When the reaction C4H10O3P* + H2 → BuPO3H2 + H* at a full inhibitor layer of butylphosphonic acid (bound by BuPO3H2 + OH* → PC4H10O3* + H2O; 3.4 per nm²) on amorphous TiO2 with 4.1 OH per nm² (1.46 nm² cell) is calculated with r2SCAN+rVV10 (remark: one patch of a glass that a learned potential made), the length of the new H-Ti bond in the product is 1.73 Å.